defect chalcopyrite Ga2ZnTe4 (I-4)
functional: HSE
theoretical direct band gap: 1.99 eV
measured: band gap 1.35 eV (defect chalcopyrite, 298 K)

Zr6MoCl12 (R-3)
functional: HSE
theoretical direct band gap: 1.38 eV

triclinic BF13SeOC2 (P1)
functional: HSE
theoretical direct band gap: 6.66 eV

orthorhombic PdGeO4 (Cmmm)
functional: HSE
theoretical direct band gap: 0.83 eV

NaPb2LaSnSe5 (R3m)
functional: r²SCAN
theoretical direct band gap: 1.43 eV

monoclinic Ti7Be4PbSr6BaO26 (Cm)
functional: HSE
theoretical direct band gap: 3.51 eV
theoretical band gap including spin-orbit coupling: 3.21 eV

CsMn3AuTe4 (Ima2)
functional: HSE
theoretical direct band gap: 2.49 eV
theoretical band gap including spin-orbit coupling: 2.30 eV

hexagonal NaBC (P6_3/mmc)
functional: HSE
theoretical direct band gap: 1.97 eV